Simulation summary

compound	symmetry	system	observed	theory	result
LaTe (lanthanum monotelluride)	-	thin (001)-oriented layer, approximately 10 Å thick	-	DFT-PBE	lattice constant a 4.585 Å; mean distance to the nearest neighbour 3.150 Å; height between the outermost atoms 6.858 Å
AlGaO3	R3c	-	-	DFT-PBEsol	lattice constant a 4.890 Å; lattice constant c 13.20 Å; density 5.273 g/cm³; mean distance to the nearest neighbour 1.885 Å; mean distance from Al to its 6 nearest neighbours 1.923 Å
ordered W0.25Mo0.75S2	Pmm2	As_{S} (site 3 of 4), substituted fraction x = 1/16	-	PBE+D3(BJ)	lattice constant a 3.168 Å; lattice constant b 11.93 Å; lattice constant c 5.484 Å; mean distance from the doped site to its 3 nearest neighbours 2.529 Å; change in volume per atom -0.383 %
Ni4AlAs3	P-6m2	Sn substituting for Al, 1 in 4	-	DFT-PBEsol	lattice constant a 3.620 Å; lattice constant c 9.841 Å; mean distance from the doped site to its 6 nearest neighbours 2.509 Å; change in volume per atom 1.439 %
dinickel orthosilicate spinel	-	Sn_{Si}, substituted fraction x = 1/4	-	DFT-PBEsol	lattice constant a 8.147 Å; mean distance from the doped site to its 4 nearest neighbours 1.975 Å; change in volume per atom 4.762 %
TaVN2	P-6	-	-	DFT-PBE	lattice constant a 5.094 Å; lattice constant c 5.687 Å; density 10.13 g/cm³; mean distance to the nearest neighbour 1.997 Å; mean distance from V to its 3 nearest neighbours 1.989 Å
ordered CdS0.5Se0.5	R3m	P_{Se}, substituted fraction x = 1/7	-	DFT-PBE	lattice constant a 4.258 Å; lattice constant c 21.12 Å; mean distance from the doped site to its 4 nearest neighbours 2.522 Å; change in volume per atom -0.945 %
LiSn2As2	R-3m	-	-	DFT-PBEsol	lattice constant a 3.984 Å; lattice constant c 24.90 Å; density 5.738 g/cm³; mean distance to the nearest neighbour 2.712 Å; shortest distance between two atoms 2.694 Å
HfTiS2Se2	P-3m1	Br substituting for S, 12.5% Br	-	PBE+D3(BJ)	lattice constant a 3.562 Å; lattice constant c 11.73 Å; mean distance from the doped site to its 3 nearest neighbours 2.696 Å; change in volume per atom 2.603 %
Hf2NbCN2	Pmm2	-	-	DFT-PBEsol	lattice constant a 3.175 Å; lattice constant b 4.481 Å; lattice constant c 9.536 Å
Cd2ZnHgSSe3	Pm	As substituting for Se (next to 1 Cd, 2 Hg and 1 Zn), 1 in 12	-	DFT-PBEsol	lattice constant a 6.853 Å; lattice constant b 4.124 Å; lattice constant c 7.316 Å; mean distance from the doped site to its 4 nearest neighbours 2.522 Å; change in volume per atom -0.341 %
NbW2	I4/mmm	-	-	DFT-PBE	lattice constant a 3.217 Å; lattice constant c 9.688 Å
alpha-trisilicon tetranitride	-	O_{N} (site 1 of 4), substituted fraction x = 1/16	-	DFT-PBEsol	lattice constant a 7.798 Å; lattice constant c 5.665 Å; mean distance from the doped site to its 3 nearest neighbours 1.817 Å; change in volume per atom 1.353 %
HgZnSSe	P3m1	-	-	DFT-PBEsol	lattice constant a 4.019 Å; lattice constant c 6.791 Å; density 6.590 g/cm³; mean distance to the nearest neighbour 2.439 Å; shortest distance between two atoms 2.408 Å
La2O2Te (lanthanum oxytelluride)	I4/mmm	-	a = 4.12, c = 13.1 Å (tetragonal)	DFT-PBEsol	lattice constant a 4.081 Å; lattice constant c 12.96 Å; density 6.731 g/cm³; mean distance to the nearest neighbour 2.598 Å; mean distance from O to its 4 nearest neighbours 2.363 Å
PtSeTe	P3m1	Rh_{Pt}, substituted fraction x = 1/9	-	r2SCAN+D3(BJ)	lattice constant a 3.895 Å; lattice constant c 5.114 Å; mean distance from the doped site to its 6 nearest neighbours 2.572 Å; change in volume per atom -0.394 %